| formula | symmetry | theory | result | experiment |
|---|---|---|---|---|
| alpha-NaVO$_{3}$ | - | DFT-r2SCAN | ρ 2.93 g/cm³; formation energy with respect to competing phases -63 meV per atom; atomization energy per atom 5.36 eV per atom | density = 2.91 g/cm³ (α, monoclinic, single crystal, calculated from measured cell, X-ray density) |
| CsLiCl$_{2}$ | P4/nmm, No. 129 | DFT-HSE06 | computed smallest valence-to-conduction band separation at the same k-point 6.72 eV | - |
| BiMnTe$_{2}$I | R3m, No. 160 | r²SCAN+rVV10 | m*$_{DOS}$,e 1.54 m_0; electron effective mass in the lightest direction 0.30 m_0; electron effective mass in the heaviest direction 20.2 m_0; interband spacing to the next-higher band at the electron band edge 0.19 eV; hole DOS mass 4.81 m_0; effective hole mass m$_{h}$* along the direction of smallest mass 0.94 m_0 | - |
| Zr6MoSb2 | P-62m | phonons alone in PBEsol, at 300 K | electronic mean free path ℓ at room temperature 2.8 nm | - |
| RaBaN$_{2}$H$_{2}$ | P2$_{1}$/m, No. 11 | DFT-HSE06 | computed VBM–CBM gap 2.1 eV | - |
| Cs$_{2}$K$_{7}$O$_{3}$I$_{3}$ | Cmmm, No. 65 | r²SCAN+rVV10 | volume 32 Å3/atom | - |
| FrMgF$_{3}$ | Pm$\bar{3}$m, No. 221 | DFT-r2SCAN | formation enthalpy -3.4 eV per atom | - |
| CaTl$_{3}$ | Pm$\bar{3}$m, No. 221 | DFT-r2SCAN | solar absorption efficiency of a flat surface 14 %; plasmonic FOM (−Re ε/Im ε) at 532 nm 2.82; reflectance at 532 nm 85 %; daylight transmittance at a film thickness of 10 nm 35 %; reflectance difference between polarizations at 532 nm 0 points | - |
| ScOCl | P4/nmm | r²SCAN+D4 | volume 16 Å3/atom | - |
| AlRhO$_{3}$ | C2/m, No. 12 | r²SCAN, of the electrons alone | index of refraction (n) 2.275; Δn 0.356 | - |
| NaCaSb | P4/nmm, No. 129 | r²SCAN+rVV10 | formation enthalpy -0.8 eV per atom | - |
| SrPt3P | P4/nmm | DFT-r2SCAN | r2SCAN square-wire resistivity ρ (w = 8 nm, T = 300 K) 190.1 μΩ cm | - |
| Sr$_{3}$Si$_{3}$H$_{2}$ | Cmcm, No. 63 | DFT-PBEsol | formation enthalpy -0.5 eV per atom | - |
| Sc$_{2}$SbO$_{2}$ | I4/mmm, No. 139 | r²SCAN+rVV10 | intermediate-to-maximum principal plasma frequency ratio 1 | - |
| SrMn$_{2}$N$_{2}$ | P$\bar{3}$m1, No. 164 | DFT-r2SCAN | CBM effective mass 1.09 m_0 | - |
| Zn$_{2}$InTe$_{2}$Cl$_{3}$ | C2, No. 5 | DFT-r2SCAN | computed VBM–CBM gap 2.7 eV | - |